Calculated properties

hexagonal La2O3 (P-3m1), Si at the La position neighboring N at the O position, charge +1, spin 1/2, on the O site with 6 La at a mean 2.73 Å, about Cs symmetry, nucleus: La with 6 O at 2.39 to 2.73 Å and 1 N at 2.41 Å, 2.41 Å from the atom with the most spin
functional: PBEsol on HSE06 geometries
remark: this charge is never the stable one; the isotropic part lacks core polarization
A_iso(¹³⁹La): 229 MHz
¹³⁹La dipolar hyperfine term A_dip (A∥ = A_iso + 2A_dip): 72.1 MHz